Computed values

GeSi7 in P-43m, -1% uniaxial strain along [111] by HSE06@PBE => calculated E<sub>gap</sub> 0.88 eV
SnPbSTe in R3m, cell parameters taken from HgPbSTe by PBEsol => mean nearest-neighbour distance 2.681 Å, mean distance d<sub>avg</sub> of the 4 nearest atoms from the Sn site 2.746 Å
Al<sub>3</sub>NP<sub>2</sub> in P3m1 by r2SCAN => G<sub>Hill</sub> 55.25 GPa, VRH Young's modulus 141.6 GPa, C<sub>11</sub> 176.8 GPa, C<sub>12</sub> 69.65 GPa, C<sub>13</sub> 58.40 GPa
MgZnO2 in I41/amd by PBEsol => static ε<sub>r</sub> 15.9
TaCrN<sub>2</sub> in P3m1, collinear AFM, moments changing sign from one (10-10) plane to the next by PBEsol => electronic density of states near the Fermi level (within about 0.4 eV) 0.634 states/eV per atom, energy relative to the FM-initialized state -17.15 meV per Cr atom
InGaO<sub>3</sub> in R32 by PBEsol => lattice parameter along the a axis 5.284 Å, lattice constant c 13.92 Å, density 6.886 g/cm3, mean nearest-neighbour distance 2.031 Å, minimum first-shell distance around O 1.981 Å, longest O bond length in the first coordination shell 2.091 Å
stannous selenide, two-dimensional (2D) nanosheet by PBEsol => ionization energy 4.11 eV
Ag<sub>2</sub>FCl in P4/mmm by PBEsol => ΔH<sub>f</sub> -0.62 eV/atom
manganese disulphide in R-3m, cell parameters taken from TaS<sub>2</sub> by rev-vdW-DF2 => mean nearest-neighbour distance 2.339 Å, mean distance d<sub>avg</sub> of the 6 nearest atoms from the Mn site 2.339 Å
Nb2MnB2 in P4/mbm by PBEsol => electronic density of states near the Fermi level (within about 0.2 eV) 0.537 states/eV per atom, near-E<sub>F</sub> spin polarization 29.68 %, highest spin magnetic moment among all atomic sites 0.455 μB
Al<sub>2</sub>InN<sub>3</sub> in Immm by SevenNet-0+D3(BJ) (machine-learned potential) => incompressibility 197 GPa
TaRu in P4/mmm, started as Cmmm by PET-OMAD-S (machine-learned potential) => energy relative to the P4/mmm phase -1.26 meV/atom
GaAlN2 in P3m1, +2% biaxial strain in the (0001) plane by PET-OMAD-S (machine-learned potential) => energy relative to the unstrained structure 11.42 meV/atom, direction-averaged in-plane stress σ<sub>ip</sub> (positive for tension) 8.105 GPa
Al3NAs2 in I-4m2 by PET-OMat-S (machine-learned potential) => ΔH<sub>f</sub> -0.51 eV/atom
AgAlZr<sub>2</sub>O<sub>6</sub> in Pmm2, pressure: 5 GPa by PBEsol => average volume per atom 12.6 A^3/atom
TmMg in Pm-3m by PBE+D3+U => highest spin magnetic moment among all atomic sites 1.382 μB